Calculated properties

CaCdZnSb2 (No. 156), temperature: 300, bands: hse06, carriers: electrons, doping: 19; r2SCAN's bands fitted to HSE06's (with spin-orbit coupling); band gap used in the calculation (HSE06 with spin-orbit coupling) 0.35 eV